DFT results

Task: estimate the RPBE result for V_Ir-mediated Au_Ir diffusion in fcc iridium (Fm-3m) (path: the lowest for long-range travel) (remark: the same calculation in PBEsol missed its lab check).
Answer: lowest eigenvalue of the saddle-point elastic dipole tensor relative to the orientation-averaged ground state (positive for lattice expansion) -1.9 eV, intermediate principal component of the activation elastic dipole, saddle point minus orientation-averaged ground state (positive if it expands the crystal) 6.0 eV and highest principal value of the activation elastic dipole tensor (saddle point minus orientation-averaged ground state, positive for expansion) 18.8 eV

Task: estimate the DFT (r2SCAN) result for V_Al-mediated Si_Al diffusion in theta-aluminium oxide (path: the lowest for long-range travel along one line, charge -2) (remark: a rival form or path lies close; not checked against measurements).
Answer: lowest eigenvalue of the saddle-point elastic dipole tensor relative to the orientation-averaged ground state (positive for lattice expansion) -7.8 eV, intermediate principal component of the activation elastic dipole, saddle point minus orientation-averaged ground state (positive if it expands the crystal) -3.0 eV and highest principal value of the activation elastic dipole tensor (saddle point minus orientation-averaged ground state, positive for expansion) 17.1 eV

Q: What does DFT (r2SCAN) give for V_Ti-mediated Cu_Ti diffusion in rock salt titanium(III) nitride (path: the lowest for long-range travel) (remark: a rival form or path lies close; not checked against measurements)?
A: The lowest eigenvalue of the saddle-point elastic dipole tensor relative to the orientation-averaged ground state (positive for lattice expansion) is 3.5 eV, the intermediate principal component of the activation elastic dipole, saddle point minus orientation-averaged ground state (positive if it expands the crystal) is 11.6 eV and the highest principal value of the activation elastic dipole tensor (saddle point minus orientation-averaged ground state, positive for expansion) is 21.7 eV.

Q: What does DFT (r2SCAN) give for Sn migration by the vacancy mechanism in beta-Ga2O3 (C2/m) (path: the lowest for long-range travel along one line, on Ga's site, paired with a vacancy of Ga, charge -2) (remark: depends on the cell's size; not checked against measurements)?
A: The lowest eigenvalue of the saddle-point elastic dipole tensor relative to the orientation-averaged ground state (positive for lattice expansion) is -6.0 eV, the intermediate principal component of the activation elastic dipole, saddle point minus orientation-averaged ground state (positive if it expands the crystal) is 3.1 eV and the highest principal value of the activation elastic dipole tensor (saddle point minus orientation-averaged ground state, positive for expansion) is 15.1 eV.